Computed values

When the gas-phase protolysis TaH3Cp2 + CH3SH → TaH3(CH3S)Cp + CpH is calculated with ωB97X-D3(BJ), the internuclear separation of the reacting Ta–C bond in the first reactant is 2.38 Å, the Mayer bond order (MBO) of the reactive Ta–C bond in the first reactant is 2.00, the Hirshfeld charge q_Ta in reactant 1 is 0.25 e, the H–S bond length (reacting bond, second reactant) is 1.34 Å and the Mayer bond order (MBO) of the reactive H–S bond in the second reactant is 0.98.